Simulation summary

At the r2SCAN on HSE06 geometries level, the complex formed by substitutional C on the O site and substitutional Sr on the Hf site (CO–SrHf) in monoclinic HfO2 [P2_1/c] (charge -1, spin 1/2, on the O site with 3 Hf at a mean 2.08 Å, about C1 symmetry, nucleus: Hf with 6 O at 2.02 to 2.29 Å and 1 C at 2.25 Å, 2.25 Å from the atom with the most spin) (remark: the isotropic part lacks core polarization) shows a Hf-177 isotropic HFCC of -29.3 MHz and an axial part (A∥ − A_iso)/2 of the ¹⁷⁷Hf hyperfine tensor of 0.96 MHz.